{"formula": "CsBr3", "sg": "Pnma", "case": "(001) surface, 14.3 Å film", "xc": "GGA-PBEsol", "surface formation energy [J/m²]": 0.09}
{"formula": "(11-20)-oriented Co3CuAl2 surface", "sg": "#156", "case": "slab thickness = 3.9 Å", "xc": "PET-OMat-S (machine-learned potential)", "surface formation energy [J/m²]": 1.76}